CuAu2AsS4 in I-42m was studied in PBEsol, where its N(E) within ~0.2 eV of EF equals 0.401 states/eV per atom.
Within HSE06, Mg2AgZn2Hg in C2/m is found to have a N(E) within ~0.2 eV of EF of 0.232 states/eV per atom.
Within r²SCAN+SOC, B19 WIr in Pmma is found to have a N(E) within ~0.2 eV of EF of 0.597 states/eV per atom and an average vF of 5.398 10⁵ m/s.
Within OFR2, Ba4GeP in P4/mmm is found to have a N(E) within ~0.2 eV of EF of 0.671 states/eV per atom.
Within r²SCAN, Mg4PdAl in I422 is found to have a N(E) within ~0.2 eV of EF of 0.301 states/eV per atom, a Drude plasma energy ħω_p averaged over directions of 5.800 eV, an ωp (basal plane) of 5.935 eV, a Drude plasma frequency for light polarized along c of 5.521 eV, a mean ρ0 × λ over crystal directions of 13.99 10⁻¹⁶ Ω m² and a bulk resistivity × MFP, basal plane of 13.32 10⁻¹⁶ Ω m².
Au in Fm-3m (+2% uniaxial strain along [110]) was studied in AM05, where its N(E) within ~0.2 eV of EF equals 0.283 states/eV per atom, its average vF equals 13.41 10⁵ m/s, its Drude plasma energy ħω_p averaged over directions equals 8.956 eV, its mean ρ0 × λ over crystal directions equals 8.351 10⁻¹⁶ Ω m² and its longitudinal stress in uniaxial tension (+) or compression (−) equals 1.554 GPa. In experiments on unstrained Au (Fm-3m), the plasma energy is 9 eV (Drude, interband term separate).
Within optB86b-vdW, Zr2RuZn in P4/mmm is found to have a N(E) within ~0.2 eV of EF of 0.518 states/eV per atom.
Within HSE06, PtZn2 in P-3m1 (lattice fixed to that of PtAu2) is found to have a N(E) within ~0.2 eV of EF of 0.385 states/eV per atom and an average vF of 8.360 10⁵ m/s.